DFT results

## Ru (P63/mmc), adsorbed atomic Si on the (0001) surface, unreconstructed, with the B step (close-packed, with a triangular microfacet), on the vicinal (01-19) surface with terraces 10.5 Å wide on average, between A and B steps in turn, one Si per 8.1 Å of step, with Si in the terrace's middle, in an fcc hollow, bonded to 3 Ru of the terrace
GGA-PBEsol results
vertical distance above the unrelaxed terrace plane: 1.76 Å
shortest Si-Ru interatomic distance: 2.37 Å